When Cu3PdSr2Ge4 [P-4m2] is calculated with r²SCAN, the L* (CIELAB colour) is 84, the a* coordinate in CIELAB color space is -6, the CIELAB yellow-blue coordinate b* is 29 and the C* is 29.
When RuH2Cl6 [C2/c] is calculated with r2SCAN+rVV10, the VBM offset between the two spin channels is 0.39 eV and the conduction band edge splitting ΔEc between spin channels is 1.39 eV.